Simulation summary

Q: What does ωB97X-D3(BJ) give for the product-side complex on the gas-phase ligand-exchange pathway from Al(CH3)2Cl + SiH2I2 to Al(CH3)2I + SiH2ClI (spin multiplicity 1)?
A: The Al-Cl distance (bond that the reaction breaks) is 2.55 Å, the Al-Cl Mayer bond order (bond that the reaction breaks) is 0.33, the Si-I distance (bond that the reaction breaks) is 3.58 Å, the Si-I Mayer bond order (bond that the reaction breaks) is 0.10, the Al-I distance (bond that the reaction forms) is 2.52 Å and the Al-I Mayer bond order (bond that the reaction forms) is 0.97.

Q: What does binary-encounter-Bethe (BEB) theory on G0W0 levels//ωB97X-D3(BJ) give for gaseous AlMe2(OH) (name: hydroxodimethylaluminium) (remark: this method missed its lab check)?
A: The peak total electron-impact ionization cross section is 11.5 Å².

Q: What does harmonic transition-state theory on RPBE//rev-vdW-DF2 give for the reaction AlH3(N(CH3)3)* → AlH2(N(CH3)3)* + H* on Al/Sc-terminated Al3Sc(111) precovered with 5.2 I per nm² (slab cell with a surface area of 1.16 nm²) (remark: the layer rearranges into a higher form than its reference, and a lower one may exist; may be too fast, as any rise to the separated fragments isn't counted; the reactant is unbound in this method, so this means little)?
A: The log10 of the forward rate constant in s⁻¹ (200 °C) is 11.2, the log10 of the forward rate constant in s⁻¹ (300 °C) is 11.4 and the log10 of the forward rate constant in s⁻¹ (400 °C) is 11.5.

Q: What does HSE06 on r2SCAN geometries give for a Zn atom (bonded to 4 O; to 5 O without the defect; 2.58 Å from the defect) at interstitial H (charge -1; as a hydroxyl; nearest metals Ga at 2.4 Å, In at 2.5 Å, Ga at 2.5 Å, Zn at 2.6 Å and Zn at 2.6 Å) in amorphous phase of In-Ga-Zn-O with 5:1:6 cation stoichiometry (remark: such values missed their lab check; a learned potential made the glass; it may ionize in a larger cell; metals trap two of the electrons, and in HSE06 such forms are almost never as stable as charge +1; includes a lasting rearrangement of the glass)?
A: The quadrupole coupling C_Q of ⁶⁷Zn is 14.2 MHz.

Task: estimate the DD-r2SCAN + one-dimensional multiphonon theory with HSE06 coupling result for the vacancy–hydrogen complex (Va_{O}–H_{i}) in ordered Hf0.5Zr0.5O2 (Pc) (O site, CN = 2 Hf + 1 Zr, ⟨d⟩ = 2.11 Å, M = 0 μB (q = +3) and 1 μB (q = +2)) (remark: one charge is never the lowest (negative U); the pair isn't bound at some charges; from an extrapolated curve; such values missed their lab check badly, and real capture can be far faster).
Answer: direct multiphonon capture cross-section at 300 K (electron capture at charge +3) 7.3e-16 cm²

Task: estimate the RPBE//r2SCAN+rVV10 result for the reaction GaH3* → Ga vacancy + GaH3(g) at a top Ga atom (originally bonded to 5 F) on GaF3(01-12) surface at its five-coordinated site (2.01 nm² slab cell) (remark: not checked against measurements; a state may be metastable).
Answer: desorption energy of the etch product 1.17 eV

Q: What does transition-state theory on rev-vdW-DF2//r2SCAN+rVV10 give for the reaction Si-H* + InCl3 → Si-InCl2* + HCl (ligand exchange on a hydrogen-ended surface) on dimerized silicon (100)-(2×1) with one Si–H bond per dimer atom (A_cell = 1.18 nm²) (remark: not checked against measurements; a higher saddle may lie on the way; other bonds change too)?
A: The log10 of the rate constant of crossing the barrier in s⁻¹ (from the adsorbed state, 300 °C) is 5.3 and the log10 of the rate constant of crossing the barrier in s⁻¹ (from the adsorbed state, 400 °C) is 6.5.

Task: estimate the r2SCAN-D4/SMD//B3LYP-D4 result for silicon nitride Si-N scission by HF2⁻ with NH4⁺ (aqueous, cluster model Si(OH)F2-NHSiH3) (with 3 extra water molecules treated explicitly, 1 mol L⁻¹ preassembled etchant, via an associative pathway) (remark: this method missed its lab check; ωB97M-V's Si-N barriers are far below those from measured etch rates).
Answer: Gibbs energy barrier at 25 °C (largest rise from the reactants or any minimum reached first) 26.6 kJ/mol and log10 of the Eyring rate per bond in s⁻¹ (25 °C, 1 mol/L of preassociated etchant) 8.1